Formula	Symmetry	Functional	Remark	Result
NdGeSi	Imma	DFT (r2SCAN)	-	plasma energy ħω_p (r2SCAN) 5.14 eV; 300 K resistivity of 8-nm-wide square nanowires calculated with the r²SCAN functional 26.2 μΩ cm; ρ_ph(77 K) from Ziman's formula with r2SCAN 4.58 μΩ cm; Drude relaxation time at 300 K (r2SCAN) 7.0 fs; temperature coefficient of the phonon-limited resistivity at 300 K in r2SCAN 0.362 % per K; maximum-to-minimum directional resistivity ratio 2.49
MgCr₂Se₄	Fd3̄m	hybrid DFT (HSE06)	-	calculated smallest direct gap 2.12 eV
Ca₃Ga₂P₄ (101̄) surface	C2/c	r2SCAN+rVV10	-	specific surface energy 0.71 J/m2
AgIn₂AsSe₂	I4̄m2	Boltzmann equation in r2SCAN+rVV10	-	r2SCAN BTE coherent share of κ_lat at 300 K 7.30 %; mean relative phonon linewidth at 300 K (BTE, r2SCAN) 4.67 %
Nb₂FeCo₃	P6₃/mmc	DFT (r2SCAN)	-	solar absorption efficiency of a flat surface 35 %; visible light transmittance of a film 10 nm thick 14 %; −ε_1/ε_2 at 633 nm 0.15; reflectivity at 633 nm 64 %; mean interband contribution to Im ε between 800 and 2500 nm 61.1; mean absorption cross section per unit volume of a small sphere in water at wavelengths from 700 to 1350 nm 3.2 μm² per μm³
Bi₆OsO₁₂ (011̄) surface	P1̄	DFT (r2SCAN)	-	electron work function 3.81 eV
ThCr2B6	Immm	r2SCAN, for the best-conducting or the mean polarisation	above a zero of ε1 at 1.53 eV that is too damped to count	lowest plasmon energy (best-conducting or mean polarization) 10.47 eV
Pt₅Se₄	I4/m	DFT (r2SCAN)	-	current spin polarization (I_maj − I_min)/(I_maj + I_min) 0.00 %; lowest Drude plasma frequency in any crystal direction 2.12 eV; largest plasma energy ħω_p along any direction 4.98 eV; electron mean free path–resistivity product λρ_0 18.8 10⁻¹⁶ Ω m²; ρλ along the best axis 9.1 10⁻¹⁶ Ω m²; highest ρλ among the transport axes 39.7 10⁻¹⁶ Ω m²